Formula & Symmetry & Theory & Remark & Formation energy [eV per atom] \\
\hline
Sr4SeTe3 & Cmmm & r2SCAN+rVV10 & - & -2.11 \\
As2C2MoTi3 & P3m1 & HSE & doubtful: it includes the strain energy of another functional's geometry & -0.88 \\